- trigonal Al₂As₃Ga in P3m1, no. 156, +1.2% equibiaxial strain in (0001): DFT-PBEsol lowest optical phonon at the zone centre (negative if imaginary) 58.27 cm⁻¹
- monoclinic Co₃LiNa₂O₆ in C2/m, no. 12, -1.5% equibiaxial strain in (001): DFT-PBE longest distance from O to its first shell of neighbours 1.979 Å, strain normal to the (001) plane 1.327 %
- Ti2CSi in R-3m, +1.5% biaxial strain in the (10-10) plane: RPBE volume 13.7 Å³/atom
- tetragonal N₁₁Na₃V₆ in P4bm, no. 100, -3% [100] uniaxial strain, lateral dimensions fixed: PBE0 calculated smallest direct gap 2.853 eV
- monoclinic ordered Sc₀.₂₅Al₀.₇₅N in Cm, no. 8, Cm atomic arrangement with 46% mixed pairs: DFT-PBE energy relative to the Cm order with 42% unlike pairs -10.12 meV/atom
- rhombohedral ordered Ge₀.₂₅Si₀.₇₅ in R3m, no. 160, +1% equibiaxial strain in (0001): DFT-PBEsol energy relative to the unstrained cell 2.588 meV/atom, mean in-plane stress, positive in tension 1.985 GPa
- NiTe in P63/mmc, on the lattice of CrTe: PET-OMat-S (machine-learned potential) (remark: without LO-TO splitting) highest zone-center phonon frequency 69 cm-1
- tetragonal O₃SrTi in P4/mbm, no. 127, +1.6% equibiaxial strain in (110): DFT-PBEsol strain normal to the (110) plane -0.900 %
- orthorhombic ordered Hf₀.₅Ti₀.₅GeSi in F222, no. 22, -0.8% equibiaxial strain in (010): DFT-PBE longest distance from Ti to its first shell of neighbours 2.946 Å, strain normal to the (010) plane 0.234 %
- orthorhombic PdSi in Pmmn, no. 59: DFT-PBEsol density of states within about 0.2 eV of the Fermi level 0.247 states/eV per atom, mean Fermi velocity 7.246 10⁵ m/s, shear modulus (Hill average) 53.51 GPa, Young's modulus (Hill average) 145.7 GPa, Poisson's ratio (Hill average) 0.361, longitudinal speed of sound in a polycrystal 5.552 km/s
- CuAu-ordered GaP₀.₅As₀.₅, +1.6% equibiaxial strain in (001): DFT-PBE volume 22.6 Å³/atom
- monoclinic CaCdI₄ in C2/m, no. 12: PBEsol+D3 shear modulus (Hill average) 11.42 GPa, Young's modulus (Hill average) 29.60 GPa
- InGaPSb in P3m1: DFT-PBEsol lowest optical phonon at the zone centre (negative if imaginary) 35.19 cm⁻¹
- tetragonal CFe₄Hf₂Sn in P4/mmm, no. 123: DFT-PBE volume 13.3 Å³/atom
- cubic LaN in Fm3̄m, no. 225, in the PrN lattice: DFT-PBE elastic constant C44 60.04 GPa, Poisson's ratio (Hill average) 0.327, longitudinal speed of sound in a polycrystal 6.146 km/s, transverse speed of sound in a polycrystal 3.117 km/s, elastic Debye temperature 410.3 K; vs experiment: unstrained LaN (B1, Fm-3m): Debye temperature 300 K (calorimetric, computed per mole of metal atoms only, low-temperature specific heat)
- CuPt-ordered Ga₀.₅Al₀.₅As: PET-OMAD-S (machine-learned potential) (remark: without LO-TO splitting) highest zone-center phonon frequency 350 cm-1
- Rh2Cu in I4/mcm: DFT (LDA) net magnetic moment 0.42 μB/atom
- hcp Co in P6₃/mmc, no. 194, +1.2% equibiaxial strain in (0001): EAM (force field) lowest optical phonon at the zone centre (negative if imaginary) 168.1 cm⁻¹
- orthorhombic ordered PbS₀.₂₅Se₀.₇₅ in Imm2, no. 44: mBJ hole mass (harmonic mean over directions) 0.280 m_e
- trigonal O₃Sc₂ in P3̄m1, no. 164: hybrid DFT (HSE06) calculated band gap 5.15 eV; vs experiment: O3Sc2 (Ia-3): band gap 6.0 eV (approximate)
- rhombohedral ClGaLiN in R3m, no. 160, in the LiInNCl lattice: PBE+D3(BJ) lowest optical phonon at the zone centre (negative if imaginary) 35.44 cm⁻¹
- cubic BiLaPt in F4̄3m, no. 216, in the LuPtBi lattice: DFT-PBE (remark: without LO-TO splitting) highest zone-center phonon frequency 159 cm-1
- cubic Ca₃In in Fm3̄m, no. 225, +2% biaxial strain parallel to (001), zero out-of-plane strain: DFT (r2SCAN) mean distance to the nearest neighbour 3.532 Å, shortest distance from Ca to its first shell of neighbours 3.532 Å, longest distance from Ca to its first shell of neighbours 3.532 Å
- HfTi3Si4 in Pm, -1% biaxial strain in the (001) plane: DFT (r2SCAN) lattice constant a 5.009 Å, lattice constant b 3.630 Å, lattice constant c 6.671 Å, density 5.948 g/cm³, mean distance to the nearest neighbour 2.485 Å, shortest distance from Ti to its first shell of neighbours 2.553 Å